At the r²SCANh level, Al$_2$TeSe$_4$ [I4/m, no. 87] (remark: doubtful: it includes the strain energy of another functional's geometry) shows an energy of mixing ΔE$_{mix}$ (reference states: Al$_2$Se$_5$ and Al$_2$Te$_5$, both in space group I4/m) of -120.1 meV per atom.

According to PET-OMAD-S (machine-learned potential), Al$_2$Te$_3$Se$_2$ [Cm, no. 8] has an energy of mixing ΔE$_{mix}$ (reference states: Al$_2$Se$_5$ and Al$_2$Te$_5$, both in space group I4/m) of 64.72 meV per atom.

According to r²SCANh, Al$_2$Te$_4$Se [I4/m, no. 87] (remark: doubtful: it includes the strain energy of another functional's geometry) has an energy of mixing ΔE$_{mix}$ (reference states: Al$_2$Se$_5$ and Al$_2$Te$_5$, both in space group I4/m) of 103.7 meV per atom.